Computed values

With MS-PBEl, we obtain for the (101) Al$_5$CoRh$_4$ surface [P4/mmm, no. 123] (slab thickness = 11.6 Å) (remark: doubtful: it includes the strain energy of another functional's geometry) a surface energy of 2.90 J/m^2.